Computed values

1. β-silicon nitride, substitutional P on the Si site adjacent to substitutional P on the Si site, charge +1, spin 1/2, about C1 symmetry, nucleus: P with 4 N at 1.68 to 2.08 Å, part of the defect and with the most spin: HSE (remark: this charge is never the stable one) net spin within the atom's Voronoi cell 0.438 electrons, integrated s spin density inside the atomic PAW sphere 0.142 electrons, local p-channel spin population (PAW-sphere projection) 0.208 electrons, integrated d spin density inside the atomic PAW sphere 0.016 electrons